SrScCuTe3 (space group P21/m), (010) surface, 10.5 Å film by r²SCAN+rVV10 -> CBM depth below vacuum 3.96 eV
Cu4S5Se2Sn2TeZn2 (space group P1, #1), middle dopant–dopant configuration by HISS -> calculated maximum gap around the Fermi energy 1.483 eV, calculated HOMO-LUMO gap 1.483 eV
Au2Ga2HfLa (space group Amm2, #38), neutral antisite hafnium on the gallium sublattice, 24-atom supercell by PBEsol -> density of states N(E) averaged over approximately EF ± 0.4 eV 0.640 states/eV per atom
AsSn2Te (space group R-3m, #166), (11-20) facet, slab thickness = 4.2 Å by r²SCAN -> calculated bandgap 0.00 eV